Calculated properties

1. BCuSSe (space group No. 33): HSE06 hybrid DFT calculated energy gap 2.78 eV
2. Na6Ba2SrTe6 (space group R-3): r2SCAN+rVV10 calculated energy gap 2.91 eV
3. Li4NiSn4O12 (space group P21): HSE06 hybrid DFT calculated energy gap 2.39 eV
4. AgNa<sub>3</sub>S<sub>2</sub>Se<sub>6</sub>Y<sub>4</sub> (space group No. 156): HSE06 hybrid DFT calculated energy gap 1.86 eV
5. Zn<sub>8</sub>In<sub>2</sub>O<sub>11</sub> (zinc indium oxide) (space group No. 71): HSE06 hybrid DFT calculated energy gap 2.21 eV
6. Mg3GaV4P16O48 (space group P2): r2SCAN+U calculated energy gap 1.21 eV
7. K4Ba10CuNb15O50 (space group P2/m): HSE06 hybrid DFT calculated energy gap 1.82 eV
8. GeSi39C40 (space group P3m1): HSE06 hybrid DFT calculated energy gap 2.16 eV